Calculated properties

According to DFT (r2SCAN), Fe5Co6Al (Immm, orthorhombic) has a maximum local magnetic moment of 3.10 Bohr magnetons, a magnetization of 2.10 T, a magnitude of the spin polarization at the Fermi level of 47 % and an energy advantage of parallel spin alignment over the best alternative arrangement of 194 meV per magnetic atom.